Calculations on C2H4P4 in Cc with vdW-DF3-opt1 yield a mean electron effective mass of 1.56 m_e. Calculations on rhombohedral BSe in R-3m (under 4 GPa) with DFT-LDA yield a mean electron effective mass of 0.31 m_e. With rev-vdW-DF2, we obtain for monoclinic Mg<sub>2</sub>SOCl<sub>2</sub> in C2 (remark: doubtful) a mean electron effective mass of 0.49 m_e. With HSE03, we obtain for tetragonal AgIn<sub>4</sub>AlSe<sub>8</sub> in P-42m a mean electron effective mass of 0.16 m_e. Calculations on cubic Sr<sub>2</sub>NH in Fd-3m (at the lattice parameters of Sr<sub>2</sub>NF) with vdW-DF-cx yield a mean electron effective mass of 0.62 m_e. Calculations on orthorhombic CsPbBr<sub>3</sub> in Pnma with r2SCAN+rVV10 yield a mean electron effective mass of 0.70 m_e. With r2SCAN+D3(BJ), we obtain for cubic SiH<sub>4</sub> in I-43m a mean electron effective mass of 0.89 m_e. With r2SCAN meta-GGA, we obtain for RbMgCuTe2 in I-4m2 (+3% uniaxial strain along [110], other dimensions held) a mean electron effective mass of 0.20 m_e. With DFT (PBEsol), we obtain for keatite (SiO<sub>2</sub>) in P4<sub>3</sub>2<sub>1</sub>2 (-1.5% uniaxial strain parallel to [110]) a mean electron effective mass of 0.54 m_e. Measurements on SiO2 (amorphous) find an electron mass of 0.5 m_e (film, tunnelling effective mass, thermally grown thin oxide, Fowler-Nordheim tunnelling). With r2SCAN+rVV10, we obtain for monoclinic C<sub>10</sub>H<sub>4</sub>N<sub>2</sub>S<sub>2</sub> in P2<sub>1</sub>/c (biaxial ε<sub>∥</sub> = +3%, (010) plane) a mean electron effective mass of 2.46 m_e. With LDA+U, we obtain for orthorhombic H<sub>4</sub>CuO<sub>2</sub>Cl<sub>2</sub> in Pmna (under 7.5 GPa) (remark: doubtful) a mean electron effective mass of 1.58 m_e. With DFT-LDA, we obtain for monoclinic Ag<sub>2</sub>CO<sub>3</sub> (-1% uniaxial strain parallel to [001]) a mean electron effective mass of 0.77 m_e. With r2SCAN meta-GGA, we obtain for Co4Sb4SeS3 in R3 (on the lattice of Ir4Sb4SeS3) a mean electron effective mass of 3.02 m_e. Calculations on monoclinic Ba<sub>2</sub>GeS<sub>3</sub> in C2/c with SOGGA yield a mean electron effective mass of 0.60 m_e. Calculations on tetragonal CsCuC<sub>2</sub> in P4/mmm with r2SCAN meta-GGA yield a mean electron effective mass of 0.45 m_e. With HSE06+D3, we obtain for monoclinic C<sub>2</sub>H<sub>10</sub>BN in P2<sub>1</sub>/c (under 1.5 GPa) (remark: doubtful) a mean electron effective mass of 1.89 m_e. With r2SCAN meta-GGA, we obtain for CdSnGeO5 in C2/c a mean electron effective mass of 0.26 m_e. Calculations on rhombohedral Cs<sub>4</sub>CdSc<sub>2</sub>Cl<sub>12</sub> in R-3m with HSE06 hybrid DFT (remark: doubtful) yield a mean electron effective mass of 2.05 m_e. With HSE06 hybrid DFT, we obtain for HgZn3S4 in P3m1 (+1% biaxial strain in the (0001) plane) a mean electron effective mass of 0.18 m_e. Calculations on trigonal PbP<sub>2</sub>O<sub>6</sub>F<sub>2</sub> in P-3 with optPBE-vdW yield a mean electron effective mass of 1.22 m_e. With HSE06 hybrid DFT, we obtain for tetragonal NaBeSb in P4/nmm (remark: doubtful: two programs disagree under PBEsol) a mean electron effective mass of 0.32 m_e. Calculations on Fr4AuBr3 in Cmmm with r2SCAN meta-GGA yield a mean electron effective mass of 0.56 m_e. With DFT (PBEsol), we obtain for rhombohedral BiAlO<sub>3</sub> a mean electron effective mass of 0.40 m_e. Calculations on rhombohedral K<sub>2</sub>InBiBr<sub>6</sub> in R3 with r2SCAN meta-GGA yield a mean electron effective mass of 0.56 m_e.